| Crystal | Symmetry | Method | Average interband ε₂ between 800 and 2500 nm |
|---|---|---|---|
| cubic LaYInGa | F-43m, cubic | r2SCAN | 33 |
| tetragonal Pd7Zn | I4/mmm, tetragonal | r2SCAN | 49 |